Simulation summary

Hf2Zr2C3O [R-3m], neutral C vacancy (next to 6 Hf), 32-atom cell / HISS / density of states within about 0.4 eV of the Fermi level: 0.212 states/eV per atom
LaYSeS [R3m, rhombohedral], point defect In_Y, 1 out of 7 / r2SCAN / density of states within about 0.4 eV of the Fermi level: 0.436 states/eV per atom
La2NiCu3Si4 [P-4m2, tetragonal] / optB88-vdW / density of states within about 0.4 eV of the Fermi level: 0.350 states/eV per atom
Zr5Ga4 [P6_3/mcm, hexagonal], point defect Na_Zr (14-fold site), 1 out of 20 / HSEsol / density of states within about 0.4 eV of the Fermi level: 0.655 states/eV per atom
Ir3InB [Pm-3m, cubic], point defect Vac_In^0, 40-atom supercell / LDA / density of states within about 0.4 eV of the Fermi level: 0.463 states/eV per atom
MgHfRhGa [F-43m, cubic] / HSE06 / density of states within about 0.4 eV of the Fermi level: 0.347 states/eV per atom
BaAg4As2 [P4_2/mnm, tetragonal], point defect Se_As, 1 out of 8 / PBEsol / density of states within about 0.4 eV of the Fermi level: 0.249 states/eV per atom
Y3Pt2Au3 [P31m, trigonal], point defect Pt_Au^0, 24-atom supercell / PBEsol / density of states within about 0.4 eV of the Fermi level: 0.543 states/eV per atom
CaNiN [P42/mmc], Mg substituting for Ni, 1 in 8 / r2SCAN+rVV10 / density of states within about 0.4 eV of the Fermi level: 0.373 states/eV per atom / spin polarisation near the Fermi level: -21.29 % / largest spin moment on one atom: 0.675 μB
Ti2Co3Al [P4/mmm, tetragonal] / LDA / density of states within about 0.4 eV of the Fermi level: 1.014 states/eV per atom / spin polarisation near the Fermi level: 6.05 % / largest spin moment on one atom: 0.485 μB
LiIrBi2O6 [R3, rhombohedral], point defect Si_Bi (site 2 of 2), 1 out of 6 / r2SCAN / density of states within about 0.4 eV of the Fermi level: 0.420 states/eV per atom
Y2RuNiGa4 [Amm2, orthorhombic], point defect Ta_Y (next to 10 Ga and 3 Ni), 1 out of 8 / r2SCAN / density of states within about 0.4 eV of the Fermi level: 0.559 states/eV per atom
Ni4AuIn [F-43m, cubic], point defect Ni_In^0, 24-atom supercell / r2SCAN (remark: not the ground state; doubtful) / density of states within about 0.4 eV of the Fermi level: 1.147 states/eV per atom
HfCo4Zn8 [C2/m], neutral Zn vacancy (14-fold site), 26-atom cell / r2SCAN / density of states within about 0.4 eV of the Fermi level: 0.462 states/eV per atom / spin polarisation near the Fermi level: -15.59 % / net spin moment of the cell: 11.01 μB / largest spin moment on one atom: 1.553 μB
In4B4P2SbAs5 [I-42m, tetragonal] / LDA / density of states within about 0.4 eV of the Fermi level: 0.081 states/eV per atom
Mo8Rh4AlNi3 [I4/mmm, tetragonal] / HSE06 / density of states within about 0.4 eV of the Fermi level: 0.627 states/eV per atom
IrCoNi2Al4 [I4mm, tetragonal] / mBEEF / density of states within about 0.4 eV of the Fermi level: 0.477 states/eV per atom
Zr5Ge3N [P6_3/mcm, hexagonal], point defect Hf_Zr (8-fold site), dopant: Hf, 10% / MS0 / density of states within about 0.4 eV of the Fermi level: 0.431 states/eV per atom
Y5Co2Pt [Fmmm] / PBEsol / density of states within about 0.4 eV of the Fermi level: 0.930 states/eV per atom
Ti6CN3 [P2_1/m, monoclinic] / r2SCAN+rVV10 / density of states within about 0.4 eV of the Fermi level: 0.435 states/eV per atom
Sc4ZnPt7 [P1, triclinic], small pair separation / PBEsol / density of states within about 0.4 eV of the Fermi level: 0.362 states/eV per atom
W3VS4Se4 [P3m1], neutral S vacancy (site 2 of 4), 36-atom cell / rVV10 / density of states within about 0.4 eV of the Fermi level: 0.186 states/eV per atom / spin polarisation near the Fermi level: -6.56 % / net spin moment of the cell: 0.978 μB / largest spin moment on one atom: 0.280 μB
Sr2NiSi3 [P-62m, hexagonal] / SOGGA / density of states within about 0.4 eV of the Fermi level: 0.350 states/eV per atom
Ti2PdPt [C2/m, monoclinic] / mBEEF / density of states within about 0.4 eV of the Fermi level: 0.946 states/eV per atom
LiCu3MnSe4 [P-43m, cubic], point defect Bi_Mn, 1 out of 4 / r2SCAN / density of states within about 0.4 eV of the Fermi level: 0.463 states/eV per atom / spin polarisation near the Fermi level: 56.99 % / net spin moment of the cell: 8.014 μB / largest spin moment on one atom: 3.687 μB
Ti2VGe2 [P4/mbm, tetragonal], point defect Ge_V^0, 30-atom supercell / HISS / density of states within about 0.4 eV of the Fermi level: 0.356 states/eV per atom
MgSc3Au2 [Pmc2_1, orthorhombic] / r2SCAN / density of states within about 0.4 eV of the Fermi level: 0.626 states/eV per atom
CuIn4AlO8 [F-43m, cubic], point defect H_i^0, 28-atom supercell / PBEsol / density of states within about 0.4 eV of the Fermi level: 0.217 states/eV per atom / net spin moment of the cell: 0.000 μB / largest spin moment on one atom: 0.000 μB
Mn5Si3-type Zr5Si3 [P63/mcm], Sn substituting for Si, 1 in 12 / LDA / density of states within about 0.4 eV of the Fermi level: 0.566 states/eV per atom
Mg2LaPd [Cmcm, orthorhombic] / optB88-vdW / density of states within about 0.4 eV of the Fermi level: 0.564 states/eV per atom
CoPt4Ni3Si8 [Pm], Fe substituting for Pt (site 1 of 4), 1 in 8 / r2SCAN-L / density of states within about 0.4 eV of the Fermi level: 0.279 states/eV per atom
MnSe [P4/nmm, tetragonal], point defect Bi_Se, 1 out of 16 / rVV10 (remark: doubtful: it relaxed to a cell whose proportions differ from the given one's by over 8%) / density of states within about 0.4 eV of the Fermi level: 0.267 states/eV per atom / net spin moment of the cell: 0.004 μB / largest spin moment on one atom: 3.618 μB